When NaZnPSe4 (space group I-4) is calculated with r2SCAN+rVV10 shifted to the HSE06 gap, the refractive index in the long-wavelength limit is 2.30, the ε_inf is 5.31, the index of refraction n for 589 nm light is 2.44, the birefringence Δn at long wavelengths is 0.159, the birefringence (λ = 589 nm) is 0.172 and the Vd is 12.

We ran r2SCAN shifted to the HSE06 gap on CuSnAsS4 (space group Imma, #74) and found that its refractive index na at 589 nm is 4.19, its index of refraction along b at a wavelength of 589 nm is 3.97 and its refractive index at 589 nm for light polarized along c is 4.03.

When Ti4RuZn3 (space group P4/mmm, #123) is calculated with DFT (r2SCAN), the ρ_calc is 6.75 g/cm^3.

We ran DFT (r2SCAN) on La2Zn3Al6 (space group P-62m) and found that its elastic tensor component C11 is 172 GPa, its elastic tensor component C12 is 35.7 GPa, its elastic tensor component C13 is 31.9 GPa, its elastic tensor component C33 is 153 GPa and its elastic tensor component C44 is 59.6 GPa.